amorphous mixed oxide of indium, gallium and zinc in the atomic proportions 2:1:3, O atom (bonded to 2 In, 1 Ga and 1 Zn; 3.13 Å from the defect) at an O vacancy holding one H (charge -1; as H on metal; the missing O was bonded to 1 In, 1 Ga and 1 Zn; nearest metals Zn at 1.7 Å, Ga at 1.7 Å, In at 2.3 Å, In at 2.8 Å and Zn at 3.2 Å) by r²SCAN (remark: such values missed their lab check; a learned potential made the glass; it may ionize in a larger cell; metals trap two of the electrons, and in HSE06 such forms are almost never as stable as charge +1) -> ¹⁷O C_Q -1.58 MHz, asymmetry parameter η of the electric field gradient tensor 0.62